DFT results

According to DFT-r2SCAN, an isolated [100] nanowire with a diameter of 0.65 nm, made of cubic iridium (Fm-3m, #225) (9 atoms per repeat) (remark: magnetic here, unlike the bulk, perhaps spuriously; functionals differ widely on its moments; its moments gain little, and may vanish with more k-points; a lower magnetic state may have been missed) has a density of states at the Fermi level of 0.815 states/(eV atom). At the transition-state theory on rev-vdW-DF2//r2SCAN+rVV10 level, (cyclopentadienyl)tris(dimethylamido)hafnium adsorbed on a full inhibitor layer of isopropanol (bound by iPrOH → C3H7O* + ½ H2; 4.0 per nm²), less one molecule per cell, on W(110) (clean surface) (1.48 nm² cell, gas at 10 Pa) (remark: not checked against measurements; with estimated vibrations) shows a base-10 logarithm of the equilibrium fractional coverage of the intact adsorbate at 250 °C, without reactions of -10.1. At the r2SCAN+rVV10 level, a substrate-free HfO2 film with a thickness of 4 cation layers, cut parallel to the (001) plane of the polar Pca21 crystal (polar axis c, with 1 × (F⁻ added on the positive face and O replaced by F on the negative face) per 26 Å² cell) (remark: not checked against measurements) shows an avg. F bond length (F CN = 2, negative polar face) of 2.13 Å, a mean QTAIM charge of F coordinated by 2 cations at the negative-polarization surface of -0.76 e, an avg. O bond length (O CN = 2, negative polar face) of 1.98 Å, a mean QTAIM charge of O coordinated by 2 cations at the negative-polarization surface of -1.20 e, an avg. O bond length (O CN = 3, negative polar face) of 2.16 Å and a mean QTAIM charge of O coordinated by 3 cations at the negative-polarization surface of -1.34 e. At the DFT-HSE06 level, complex of one oxygen vacancy and 2 hydrogen atoms near the a-Al2O3/a-InGaZn4O7 interface (6.4 Å into the amorphous InGaZn4O7 from interface 1) (remark: one site in one model; the passivant doesn't stay bonded at the defect; this method missed its lab check) shows an isotropic HFCC (115In) of the atom with the largest spin population, charge state +3 of 4468.4 MHz. At the r2SCAN on HSE06 geometries level, the O(i)-O(i) associate in monoclinic gallium(III) oxide (charge +1, spin 1/2, about C1 symmetry, nucleus: O with 1 O at 1.43 Å and 2 Ga at 1.89 to 1.94 Å, 2.46 Å from the atom with the most spin) (remark: this charge is never the stable one; in a test radical the isotropic part was over 25% off the all-electron value) shows an a_iso(¹⁷O) of -4.31 MHz and an anisotropic ¹⁷O hyperfine coupling constant b (A∥ = a + 2b) of -5.58 MHz. According to B2GP-PLYP-D3(BJ)//ωB97X-D3(BJ), the gas-phase dissociative electron attachment e⁻ + Ni(OH)(Me-amd) → Ni(OH)⁻ + Me-amd (Me-amd: N,N'-dimethylacetamidinato) (remark: not checked against measurements; a ground state's spin is unsure) has a thermochemical threshold E_th(0 K) of 3.03 eV. At the transition-state theory on r2SCAN+rVV10 level, the reaction SiH3(g) + Cl* → SiH3Cl(g) (abstraction by a radical) at a surface Si atom that is rebonded to a step on Cl-covered Si(001)-2×1 with rebonded SB steps (4.73 nm² cell) (remark: this method missed its lab check on barriers; a barrierless path may exist) shows a log10 r (r in s⁻¹ per free site), from the gas phase at 1 Torr and 800 °C of 4.5 and a log10 r (r in s⁻¹ per free site), from the gas phase at 1 Torr and 1000 °C of 4.3. At the ωB97X-D3(BJ) level, the gas-phase protolysis Ru(dmpd)2 + HCl → Ru(dmpd)Cl + Hdmpd (Hdmpd: 2,4-dimethyl-1,3-pentadiene, dmpd: 2,4-dimethylpentadienyl) shows an entropy of the singlet transition state for step 1 of 2 relative to the separated reactants at 298 K and 1 bar of -142.9 J/(mol K) and a ZPE(TS) − ΣZPE(separated reactants) for step 1 of 2 on the singlet path of 1.0 kJ/mol. At the r2SCAN+rVV10 level, Pt_6 cluster on the clean MgO(100) surface (lowest heaped or upright form) shows a shortest Pt-Pt distance in the cluster of 2.39 Å, a d_min to surface O of 2.11 Å, a Bader net charge on the supported cluster (positive = electron-deficient) of -0.77 e, a net spin magnetisation of the cluster by Hirshfeld partitioning of 2.0 μ_B and an adhesion energy of the cluster to the support, without cluster relaxation energy (positive = attractive) of 5.94 eV. According to r2SCAN+rVV10, a surface Co atom (bonded to 9 Co, and to Mo of the adsorbate; 0.2 Å below the adsorbate-free surface's top heavy atom) beside the adsorbed product of the step MoCl4* → MoCl3* + Cl* (earlier: MoCl5 dissociates at its bond to Cl) on bare Co(0001) slab (coverage 1.19 per nm²) (remark: the product may have lower forms) has a minimum Co–Co bond length of 2.32 Å, a d_max(Co–Co) of 2.48 Å and a length of the Co-Mo bond to the adsorbed species of 2.23 Å. At the DFT-r2SCAN level, the point defect Al(Ge) in hexagonal germania (remark: the spin is unsure; this charge state isn't settled) shows an on-site magnetic moment of Al in the +3 charge state, integrated over the PAW sphere of 0.00 μ_B. According to HSE06 ΔSCF on r2SCAN geometries, a Zn atom (with a share of the trapped electrons; neighbours O at 1.90, 2.00 and 2.01 Å; nearest metal In at 2.60 Å; 2.64 Å from the defect) at interstitial H (charge -1; as a hydroxyl; nearest metals Zn at 2.4 Å, Ga at 2.4 Å, Zn at 2.6 Å, Ga at 2.9 Å and Zn at 3.2 Å) in In-Ga-Zn oxide (amorphous, 1:3:6 metal atomic ratio) (remark: not checked against measurements; a learned potential made the glass; it may ionize in a larger cell; metals trap two of the electrons, and in HSE06 such forms are almost never as stable as charge +1; without the cell's charged background, about 0.2 eV higher per unit of positive charge) has a Zn 2p binding energy relative to the average for zinc in the defect-free film of -0.36 eV. According to harmonic transition-state theory on optB88-vdW//rev-vdW-DF2, the surface reaction Al(N(CH3)2)2(ads) + RuCl2(CO)3(ads) → Al(N(CH3)2)2Cl(ads) + RuCl(CO)3(ads) on Al-terminated RuAl(100) (remark: the same calculation in rev-vdW-DF2 missed its lab check on barriers; close to its periodic image, so may depend on the cell's size; a lower path, on which other bonds change too, may exist; a lower minimum lies just before the saddle) has a base-10 logarithm of the per-site forward rate constant in s⁻¹ at 200 °C and unit coverages of 11.1, a base-10 logarithm of the per-site forward rate constant in s⁻¹ at 300 °C and unit coverages of 11.3 and a base-10 logarithm of the per-site forward rate constant in s⁻¹ at 400 °C and unit coverages of 11.5. According to LAK on r2SCAN geometries, an O atom (bonded to 2 Ga and 1 Zn; 3.75 Å from the defect) at interstitial H (charge +1; as a hydroxyl; nearest metals Ga at 2.4 Å, Zn at 2.4 Å, Ga at 2.6 Å, Ga at 3.1 Å and Ga at 3.2 Å) in amorphous Ga-Zn oxide (Ga:Zn = 5:1) (remark: such values missed their lab check; a learned potential made the glass) has a C_Q(¹⁷O) of 5.05 MHz. According to LAK, delta-Ni2Al3 (P-3m1, #164) (r2SCAN structure) has a ρλ along the a axis at constant λ of 12.6 ×10⁻¹⁶ Ω m², a ρλ along the c axis at constant λ of 21.5 ×10⁻¹⁶ Ω m² and a resistivity times electron mean free path (same λ for all states, from the directional mean of the conductivity) of 14.7 ×10⁻¹⁶ Ω m². According to ωB97M-V//ωB97X-D3(BJ), the reaction AsO2(g) + e⁻ → AsO⁻(g) + O(g) (remark: not checked against measurements) has a thermochemical threshold E_th(0 K) of 2.23 eV. At the DFT-HSE06 level, tetragonal La2Pd2Pb (P4/mbm, #127) (r2SCAN structure) shows a specific Sharvin conductance, (001) plane of 0.369 ×10¹⁵ S/m², a specific Sharvin conductance, (100) plane of 0.321 ×10¹⁵ S/m², a specific Sharvin conductance, (110) plane of 0.324 ×10¹⁵ S/m², a specific Sharvin conductance, (101) plane of 0.384 ×10¹⁵ S/m² and a specific Sharvin conductance, (111) plane of 0.386 ×10¹⁵ S/m². According to transition-state theory on rev-vdW-DF2//r2SCAN+rVV10, the reaction Al-O-H* + Hf(NMe2)4 → Al-O-Hf(NMe2)3* + HNMe2 (next cycle's ligand exchange; following O-H* + AlMe3 → O-AlMe2* + CH4 and then O-AlMe2* + H2O → O-AlMe(OH)* + CH4 and then O-AlMe(OH)* + H2O → O-Al(OH)2* + CH4; the grafted Al is bonded to one O and one OH of the surface) on α-cristobalite SiO2(101) with single silanols (one OH per surface Si) at 4.9 per nm² (1.63 nm² cell) (remark: r2SCAN+rVV10 missed its lab check on barriers; a barrierless path may exist; a higher saddle may lie on the way; a lower path may exist; other bonds change too; the products lie above the transition state) has a lg(k/s⁻¹), adsorbed state → TS, at 100 °C of 5.7, a lg(k/s⁻¹), adsorbed state → TS, at 200 °C of 7.2, a lg(k/s⁻¹), adsorbed state → TS, at 300 °C of 8.2 and a lg(k/s⁻¹), adsorbed state → TS, at 400 °C of 8.9. According to B3LYP-D4/C-PCM, the aqueous cleavage of the Si-O bond of Si-OH at a corner of the cube Si8O12, whose other corners bear H (a cluster model of SiO2) by HF2⁻ (3 further explicit waters, etchant at 1 mol/L, associative path) (remark: this method missed its lab check) has a Gibbs free energy rise ΔG (25 °C, between the two barrier-defining points of ωB97M-V) of 60.4 kJ/mol. According to RPBE//r2SCAN+rVV10, the reaction SiH2Cl* + H* → SiH2* + HCl(g) (elimination from an adsorbed fragment; the group's Cl leaves with the other site's H, and its Si atom bonds to that site) at neighbouring atoms of two dimers in one row (Ge-SiH2Cl and Ge-H) on otherwise hydrogen-terminated Si(001) 2x1 surface (2.36 nm² cell) (remark: not checked against measurements) has a reaction energy to the separated products of 1.49 eV, a reaction energy with products still adsorbed of 1.60 eV and a ΔE_des of the gaseous product of -0.11 eV. According to ωB97M-V//ωB97X-D3(BJ), the gas-phase ion-pair formation e⁻ + Si(SiMe3)Cl2 → SiCl2⁻ + SiMe3⁺ + e⁻ (remark: not checked against measurements) has a thermochemical threshold E_th(0 K) of 6.66 eV. According to RPBE, H at the (11-23)[1-100] symmetric tilt grain boundary in hcp Ru (one solute atom per 0.83 nm²) (remark: the same calculation in r2SCAN missed its lab check) has a ΔE_seg for the lowest-energy segregation site, bulk Ru interstitial reference (negative = attractive) of -0.19 eV. At the PBE0-D3(BJ) level, the gas-phase reaction [MnCl2]2 → 2 MnCl2 (remark: not checked against measurements; a ground state's spin is unsure) shows an enthalpy change of dissociation at 298 K of 140.2 kJ/mol and an entropy of reaction at 298 K and 1 bar of 163 J/(mol K). According to r2SCAN+rVV10, TiF4 on amorphous Al2O3 with 7.2 OH/nm² (coverage 0.90 per nm², intact) (remark: partly dissociated, with a bond stretched by over 18%; one small patch, and a learned potential made the glass; the surface is metastable, as it has a lower form; a bond of the surface opens) has a substrate deformation energy E_def,sub of 1.24 eV, a distortion energy of the adsorbate, E_dist,ads of 2.63 eV, a ΔE_int of the deformed adsorbate and slab of -5.74 eV, a change in nonlocal dispersion energy on adsorption of -0.33 eV, a change in zero-point energy upon adsorption of 0.05 eV and a harmonic wavenumber of the highest-frequency adsorbate mode of 707 1/cm. According to HSE06 (partly with r2SCAN force constants) + T-matrix and Boltzmann transport, the point defect Cd(C) in cubic diamond (carbon) (charge +1, 3 unpaired electrons, no free-carrier scattering, 1e20 defects/cm³) (remark: the same calculation in r2SCAN missed its lab check on dopants that give free carriers; leaves out scattering by the defect's spin or reorientation; from a small supercell, whose images affect the defect strongly) has a lattice thermal conductivity at 300 K with a boundary scattering length of 20 nm of 63.7 W/mK, a lattice thermal conductivity at 300 K with a boundary scattering length of 100 nm of 176 W/mK and a lattice thermal conductivity at 300 K with a boundary scattering length of 1000 nm of 342 W/mK. At the r2SCAN + defect scattering theory level, Cl on Cu's site in Cu3Al (Pmmn) (the 2b Cu site, with the a axis shorter than b) (remark: not checked against measurements) shows an average residual resistivity per at.% over crystal directions, dilute limit of 15.5 μΩ cm per at.%, a Δρ_0,a/c in the dilute limit of 12.0 μΩ cm per at.%, a b-axis residual resistivity per atomic percent in the dilute limit of 17.6 μΩ cm per at.% and a specific residual resistivity along the c axis (dilute limit) of 16.9 μΩ cm per at.%. According to DFT-r2SCAN, interstitial H in non-crystalline Ga-Zn oxide of metal ratio Ga:Zn = 1:2 (156-atom sample no. 4) (remark: a learned potential made the glass; not checked against measurements) has an average site energy over all O sites, referenced to the lowest-energy configuration found, q = +1 of 0.91 eV and a SD of the energy over all O sites, q = +1 of 0.34 eV. According to DFT-PBEsol, La-doped wurtzite GaN with La on 8.33% of cation sites ((0001) film at +2% biaxial strain, one quasi-random Ga44La4N48 cell) (remark: the same calculation in r2SCAN+rVV10 missed its lab check) has an ε_∞,⊥ of 6.55 and an ε_∞ parallel to c of 6.56. At the r2SCAN-D4/SMD//B3LYP-D4 level, aqueous Si-O scission with the HF/H3O⁺ pair as the etchant (Si(OSiH3)(OH)F-OSiH3 cluster for SiO2) (3 further explicit waters, etchant at 1 mol/L, its parts already together, associative path) (remark: this method missed its lab check) shows a Gibbs free energy of the product complex relative to the separated reactants at 25 °C of 24.6 kJ/mol. At the r2SCAN + SOC + Boltzmann transport with a constant relaxation time level, tetragonal Sc2Ni2In (P4/mbm, #127) (r2SCAN structure) (remark: the same calculation in r2SCAN missed its lab check on Hall coefficients for a constant mean free path; so anisotropic that a polycrystal's value can lie far from the mean) shows a low-field Hall coefficient R_0 for H ∥ a at T = 295 K of 0.144 ×10⁻¹⁰ m³/C, a low-field ordinary Hall coefficient R_H at 295 K for B ∥ c of -15.1 ×10⁻¹⁰ m³/C and a 295 K ordinary Hall coeff. (low field, avg. over directions, − for electrons, + for holes) of -4.93 ×10⁻¹⁰ m³/C. At the DFT-PBEsol level, wurtzite AlN alloyed with Zn and Si at 16.7% and 16.7% of the cation sites, respectively ((0001) film at +2% biaxial strain, one quasi-random Al32Zn8Si8N48 cell, single domain) (remark: not checked against measurements) shows a piezoelectric modulus e33 of 1.64 C/m2, a piezoelectric modulus e31 of -0.42 C/m2, a piezoelectric modulus e15 of -0.21 C/m2 and an effective e31 of a clamped film of -0.95 C/m2. According to B2GP-PLYP-D3(BJ)//ωB97X-D3(BJ), the electron-attachment-induced cleavage of vapor-phase AsCl2(SH) into neutral AsCl(SH) and the atomic chlorine anion (remark: not checked against measurements) has a thermochemical threshold E_th(0 K) of -0.42 eV.